Computed values

Q: What does DFT (r2SCAN) give for BaGdCuO5B (P4bm)?
A: The net spin moment is 0.0 μB/atom.

Q: What does r2SCAN+rVV10 give for CoSrOSe (R3m)?
A: The maximum atomic magnetic moment μ_max is 2.15 μB, the saturation magnetisation μ_0M_s is 0.00 T and the energy of the lowest non-ferromagnetic order relative to the ferromagnetic state is -42 meV per magnetic atom.

Q: What does DFT (r2SCAN) give for EuCu4P3 (P4/mmm)?
A: The rigidity modulus is 57 GPa and the Young's modulus E is 146 GPa.

Q: What does DFT (r2SCAN) give for WUB4 (Cmmm)?
A: The mass per unit volume is 12.17 g/cc, the crystal binding energy relative to isolated atoms is 6.91 eV atom⁻¹ and the density of states at the Fermi energy is 0.377 per eV per atom.